Simulation summary

Calculations on Mg2CdZn2S5 (I-4m2) (at 600 K) with r²SCAN yield an upper cut-off frequency enclosing 50% of the integrated spectral thermal conductivity κ(ω) of 43 cm-1 and an upper cut-off frequency enclosing 90% of the integrated spectral thermal conductivity κ(ω) of 133 cm-1.
Calculations on UMg2Na3Te6 (C2/m) (at a temperature of 300 K) with r2SCAN+rVV10 yield an upper cut-off frequency enclosing 50% of the integrated spectral thermal conductivity κ(ω) of 35 cm-1 and an upper cut-off frequency enclosing 90% of the integrated spectral thermal conductivity κ(ω) of 72 cm-1.
Calculations on IrIn2O6 (Pnnm) (at a temperature of 600 K) with r²SCAN yield an upper cut-off frequency enclosing 50% of the integrated spectral thermal conductivity κ(ω) of 50 cm-1 and an upper cut-off frequency enclosing 90% of the integrated spectral thermal conductivity κ(ω) of 145 cm-1.
Calculations on InAsTe3 (P21/m) (at a temperature of 300 K) with r2SCAN+rVV10 yield an upper cut-off frequency enclosing 50% of the integrated spectral thermal conductivity κ(ω) of 26 cm-1 and an upper cut-off frequency enclosing 90% of the integrated spectral thermal conductivity κ(ω) of 79 cm-1.
With r2SCAN+U, we obtain for TiCoTeO6 (P-31c) (at a temperature of 300 K) an upper cut-off frequency enclosing 50% of the integrated spectral thermal conductivity κ(ω) of 71 cm-1 and an upper cut-off frequency enclosing 90% of the integrated spectral thermal conductivity κ(ω) of 203 cm-1.
With r²SCAN, we obtain for orthorhombic MnCoSi (Pnma) (at 300 K) an upper cut-off frequency enclosing 50% of the integrated spectral thermal conductivity κ(ω) of 94 cm-1 and an upper cut-off frequency enclosing 90% of the integrated spectral thermal conductivity κ(ω) of 179 cm-1.
Calculations on ScWN3 (P21/m) (at 300 K) with r²SCAN yield an upper cut-off frequency enclosing 50% of the integrated spectral thermal conductivity κ(ω) of 69 cm-1 and an upper cut-off frequency enclosing 90% of the integrated spectral thermal conductivity κ(ω) of 225 cm-1.
Calculations on PdSeO3 (Pnma) (at a temperature of 600 K) with r²SCAN yield an upper cut-off frequency enclosing 50% of the integrated spectral thermal conductivity κ(ω) of 52 cm-1 and an upper cut-off frequency enclosing 90% of the integrated spectral thermal conductivity κ(ω) of 169 cm-1.
Calculations on HgGdCsSe3 (Cmcm) (at a temperature of 300 K) with r2SCAN+rVV10 yield an upper cut-off frequency enclosing 50% of the integrated spectral thermal conductivity κ(ω) of 29 cm-1 and an upper cut-off frequency enclosing 90% of the integrated spectral thermal conductivity κ(ω) of 81 cm-1.
Calculations on ZnCu2SiTe2S2 (Fmm2) (at a temperature of 600 K) with r²SCAN yield an upper cut-off frequency enclosing 50% of the integrated spectral thermal conductivity κ(ω) of 36 cm-1 and an upper cut-off frequency enclosing 90% of the integrated spectral thermal conductivity κ(ω) of 58 cm-1.
With r²SCAN, we obtain for chalcopyrite SnZnP2 (I-42d) (at a temperature of 300 K) an upper cut-off frequency enclosing 50% of the integrated spectral thermal conductivity κ(ω) of 52 cm-1 and an upper cut-off frequency enclosing 90% of the integrated spectral thermal conductivity κ(ω) of 102 cm-1.
With r²SCAN, we obtain for MoTaBa2N5 (Cmc21) (at a temperature of 300 K) an upper cut-off frequency enclosing 50% of the integrated spectral thermal conductivity κ(ω) of 53 cm-1 and an upper cut-off frequency enclosing 90% of the integrated spectral thermal conductivity κ(ω) of 175 cm-1.
Calculations on Na4Al3Ge3O12Br (P-43n) (at 300 K) with r²SCAN yield an upper cut-off frequency enclosing 50% of the integrated spectral thermal conductivity κ(ω) of 34 cm-1 and an upper cut-off frequency enclosing 90% of the integrated spectral thermal conductivity κ(ω) of 109 cm-1.
Calculations on FeAsSe (P21/c) (at 300 K) with r²SCAN yield an upper cut-off frequency enclosing 50% of the integrated spectral thermal conductivity κ(ω) of 97 cm-1 and an upper cut-off frequency enclosing 90% of the integrated spectral thermal conductivity κ(ω) of 195 cm-1.
With r²SCAN, we obtain for YSF (R-3m) (at a temperature of 300 K) an upper cut-off frequency enclosing 50% of the integrated spectral thermal conductivity κ(ω) of 65 cm-1 and an upper cut-off frequency enclosing 90% of the integrated spectral thermal conductivity κ(ω) of 169 cm-1.
Calculations on GaCrV3Se8 (R3m) (at 300 K) with r²SCAN yield an upper cut-off frequency enclosing 50% of the integrated spectral thermal conductivity κ(ω) of 40 cm-1 and an upper cut-off frequency enclosing 90% of the integrated spectral thermal conductivity κ(ω) of 75 cm-1.
With r2SCAN+U, we obtain for CrAlLa2O6 (C2/m) (at a temperature of 300 K) an upper cut-off frequency enclosing 50% of the integrated spectral thermal conductivity κ(ω) of 82 cm-1 and an upper cut-off frequency enclosing 90% of the integrated spectral thermal conductivity κ(ω) of 372 cm-1.
Calculations on Ti2NiO5 (C2/c) (at a temperature of 600 K) with r2SCAN+U yield an upper cut-off frequency enclosing 50% of the integrated spectral thermal conductivity κ(ω) of 84 cm-1 and an upper cut-off frequency enclosing 90% of the integrated spectral thermal conductivity κ(ω) of 261 cm-1.
Calculations on fergusonite NbLuO4 (C2/c) (at a temperature of 600 K) with r²SCAN yield an upper cut-off frequency enclosing 50% of the integrated spectral thermal conductivity κ(ω) of 71 cm-1 and an upper cut-off frequency enclosing 90% of the integrated spectral thermal conductivity κ(ω) of 390 cm-1.
Calculations on Au3Nd3Sb4 (I-43d) (at a temperature of 600 K) with r2SCAN+rVV10 yield an upper cut-off frequency enclosing 50% of the integrated spectral thermal conductivity κ(ω) of 30 cm-1 and an upper cut-off frequency enclosing 90% of the integrated spectral thermal conductivity κ(ω) of 67 cm-1.
With r²SCAN, we obtain for Si2BAs (I-42d) (at 600 K) an upper cut-off frequency enclosing 50% of the integrated spectral thermal conductivity κ(ω) of 94 cm-1 and an upper cut-off frequency enclosing 90% of the integrated spectral thermal conductivity κ(ω) of 164 cm-1.
Calculations on CrAgTeO6 (Cc) (at a temperature of 300 K) with r²SCAN yield an upper cut-off frequency enclosing 50% of the integrated spectral thermal conductivity κ(ω) of 62 cm-1 and an upper cut-off frequency enclosing 90% of the integrated spectral thermal conductivity κ(ω) of 158 cm-1.
Calculations on Sr5BaO6 (C2/m) (at a temperature of 300 K) with r²SCAN yield an upper cut-off frequency enclosing 50% of the integrated spectral thermal conductivity κ(ω) of 47 cm-1 and an upper cut-off frequency enclosing 90% of the integrated spectral thermal conductivity κ(ω) of 148 cm-1.
Calculations on Hf3Gd4O12 (P-1) (at a temperature of 600 K) with r²SCAN yield an upper cut-off frequency enclosing 50% of the integrated spectral thermal conductivity κ(ω) of 54 cm-1 and an upper cut-off frequency enclosing 90% of the integrated spectral thermal conductivity κ(ω) of 146 cm-1.
Calculations on monoclinic MoY2O6 (at a temperature of 300 K) with r²SCAN yield an upper cut-off frequency enclosing 50% of the integrated spectral thermal conductivity κ(ω) of 62 cm-1 and an upper cut-off frequency enclosing 90% of the integrated spectral thermal conductivity κ(ω) of 204 cm-1.
Calculations on SrCaYBiO6 (P-1) (at 300 K) with r²SCAN yield an upper cut-off frequency enclosing 50% of the integrated spectral thermal conductivity κ(ω) of 49 cm-1 and an upper cut-off frequency enclosing 90% of the integrated spectral thermal conductivity κ(ω) of 208 cm-1.
With r²SCAN, we obtain for Nb2Mg3O8 (C2/m) (at a temperature of 600 K) an upper cut-off frequency enclosing 50% of the integrated spectral thermal conductivity κ(ω) of 79 cm-1 and an upper cut-off frequency enclosing 90% of the integrated spectral thermal conductivity κ(ω) of 253 cm-1.
Calculations on La2O2Te (P63/mmc) (at a temperature of 600 K) with r²SCAN yield an upper cut-off frequency enclosing 50% of the integrated spectral thermal conductivity κ(ω) of 59 cm-1 and an upper cut-off frequency enclosing 90% of the integrated spectral thermal conductivity κ(ω) of 110 cm-1.
Calculations on ZnCaSrSbAs (Cmc21) (at a temperature of 300 K) with r2SCAN+rVV10 yield an upper cut-off frequency enclosing 50% of the integrated spectral thermal conductivity κ(ω) of 47 cm-1 and an upper cut-off frequency enclosing 90% of the integrated spectral thermal conductivity κ(ω) of 112 cm-1.
Calculations on AlGa2N3 (Imm2) (at a temperature of 600 K) with r²SCAN yield an upper cut-off frequency enclosing 50% of the integrated spectral thermal conductivity κ(ω) of 113 cm-1 and an upper cut-off frequency enclosing 90% of the integrated spectral thermal conductivity κ(ω) of 241 cm-1.
With r2SCAN+rVV10, we obtain for Ga2TeS2 (Cc) (at a temperature of 600 K) an upper cut-off frequency enclosing 50% of the integrated spectral thermal conductivity κ(ω) of 31 cm-1 and an upper cut-off frequency enclosing 90% of the integrated spectral thermal conductivity κ(ω) of 65 cm-1.
Calculations on HgCu2SiTe2Se2 (Fmm2) (at a temperature of 300 K) with r2SCAN+rVV10 yield an upper cut-off frequency enclosing 50% of the integrated spectral thermal conductivity κ(ω) of 29 cm-1 and an upper cut-off frequency enclosing 90% of the integrated spectral thermal conductivity κ(ω) of 89 cm-1.